{"compound": "cubic Li₂RhGa", "space_group": "F4̄3m", "system": "neutral antisite Rh on the Ga sublattice, periodic cell with 32 atoms", "method": "DFT (r2SCAN)", "mean density of states in a window of roughly ±0.4 eV centred on EF [states/eV per atom]": 0.392}
{"compound": "RuCoCu", "system": "(101̄0)-cut slab, thickness ~9 Å, Pt replacing the outermost Cu atoms", "method": "DFT (PBEsol)", "magnetic moment per atom [μB/atom]": 0.56}